Calculated properties

* bare W(110) versus amorphous Si3N4 with 4.3 NH2 and 4.3 NH per nm², initial uptake of tetrakis(dimethylamido)hafnium after the inhibitor 1,3-dimethylimidazol-2-ylidene (100 Pa; a full layer wherever it stays), 10 Pa precursor partial pressure: transition-state theory on rev-vdW-DF2//r2SCAN+rVV10 (no better than guessing on published processes) (remark: this method missed its lab check on sticking probabilities; first steps on ideal surfaces, not a film's selectivity; one patch of a glass that a learned potential made; the slab has a lower form; this approach missed its lab check on selectivity; uptake on W(110) is rough) log10 of the uptake rate ratio of W(110) to Si3N4 at 150 °C -19.1, log10 of the uptake rate ratio of W(110) to Si3N4 at 250 °C -15.5, log10 of the uptake rate ratio of W(110) to Si3N4 at 350 °C -13.0